We ran DFT (r2SCAN) on Y₁₀Sn₃Te₃ in P-62m, no. 189 and found that its mean Bader basin volume (Y) is 20.6 Å³, its mean Bader basin volume (Sn) is 41.5 Å³ and its mean Bader basin volume (Te) is 38.8 Å³. We ran DFT (r2SCAN) on MgHf₃Zr₂N₆ in C2/m, no. 12 and found that its plasma frequency is 4.23 eV, its rms Fermi velocity is 6.59 ×10⁵ m/s, its resistivity times mean free path is 19.3 ×10⁻¹⁶ Ω m², its lowest plasma frequency is 3.33 eV, its highest plasma frequency is 5.09 eV and its resistivity times mean free path along best axis is 14.1 ×10⁻¹⁶ Ω m². We ran DFT (r2SCAN) on HfZr4N6 in Cmcm and found that its permittivity at 633 nm (ε1) is 2.5 and its permittivity at 633 nm (ε2) is 2.9. When SrNiPu₂N₄ in Cmcm, no. 63 is calculated with DFT (r2SCAN), the mean Bader basin volume (Sr) is 17.5 Å³, the mean Bader basin volume (Ni) is 10.7 Å³, the mean Bader basin volume (Pu) is 16.4 Å³ and the mean Bader basin volume (N) is 13.7 Å³. When LiAcBiH in P3m1, no. 156 is calculated with DFT (r2SCAN), the electron mass (in the ab plane) is 0.27 m_e and the electron mass (along c) is 0.56 m_e. When YAgIn6 in Cmmm is calculated with DFT (r2SCAN), the plasma frequency is 5.51 eV, the rms Fermi velocity is 7.74 ×10⁵ m/s, the resistivity times mean free path is 13.7 ×10⁻¹⁶ Ω m², the lowest plasma frequency is 4.98 eV, the highest plasma frequency is 5.79 eV and the resistivity times mean free path along best axis is 12.5 ×10⁻¹⁶ Ω m². When Sc5Rh2Al4 in Pbam is calculated with DFT (r2SCAN), the width of hyperbolic range is 0.00 eV and the mean interband ε2 from 800 to 2500 nm is 43. We ran r²SCAN + spin-orbit coupling on NbVAl in Imma and found that its magnetic anisotropy constant is 0.055 MJ/m³ and its magnetic anisotropy energy is 0.016 meV per magnetic atom.